Computed values

RPBE//rev-vdW-DF2 predicts that the reaction Ru(acac)2* + O* → Ru(acac)* + CH3C(O)2CHC(CH3)O* on Ru(0001) (acac: acetylacetonate) (remark: only an estimate, as no saddle converged) has an activation barrier from reactants adsorbed at infinite separation of 1.91 eV.
rev-vdW-DF2 gives *CH3 + *O → *CH2 + *OH on Rh(111) (remark: this method missed its lab check) an activation barrier from reactants adsorbed at infinite separation of 1.31 eV.
RPBE//rev-vdW-DF2 predicts that the formation of Mo(CH3C(O)CC(CH3)O)(acac)* and OH* from Mo(acac)2* and O* on Mo(110) (acac: acetylacetonate) (remark: the barrier may be too low, as DFT didn't follow the whole path) has an activation barrier from reactants adsorbed at infinite separation of 1.73 eV.
r²SCAN+rVV10//rev-vdW-DF2 gives *CH2CH(CH)O + *O → *CHCH(CH)O + *OH on Ir(211) (remark: the same calculation in rev-vdW-DF2 missed its lab check) an activation barrier from reactants adsorbed at infinite separation of 1.69 eV.